Computed values

- subsurface sulfur occupying an interstitial position in Si-terminated tetragonal MoSi2(112), energetically most favourable site 2.15–4.3 Å into the slab, at 1.2 S atoms per square nanometre: r2SCAN+rVV10 on rescaled rev-vdW-DF2 geometries (remark: the same calculation in rev-vdW-DF2 missed its lab check on pure metals; metastable, as a structure with a displaced host atom lies over 1 eV lower) energy of absorption of sulfur with respect to gaseous H2S minus H2 (negative when exothermic) 5.73 eV, ΔE vs. S(ads) 7.06 eV